First-principles data

crystal	system	method	remark	result
breaking of the silicon-silicon bond in Si(OH)3-SiH3 (a molecular model of silicon) by liquid water	no further explicit waters, etchant at 1 mol/L, direct path with no adduct	PBE0-D3(BJ)/SMD//B3LYP-D4	this method missed its lab check; the change with temperature is unreliable	log10 of the Eyring rate per bond in s⁻¹ (80 °C, in pure water) -9.8; log10 of the Eyring rate per bond in s⁻¹ (160 °C, in pure water) -6.4
reaction of H3O⁺(aq) with the SiCN model cluster Si(CH3)2(NH2)-NHSiH3 that hydrolyzes the Si–N bond	3 further explicit waters, etchant at 1 mol/L, associative path	PBE0-D3(BJ)/SMD//B3LYP-D4	this method missed its lab check; the change with temperature is unreliable; ωB97M-V's Si-N barriers are far below those from measured etch rates	log10 of the Eyring rate per bond in s⁻¹ (80 °C, 1 mol/L of etchant) 5.4; log10 of the Eyring rate per bond in s⁻¹ (160 °C, 1 mol/L of etchant) 6.3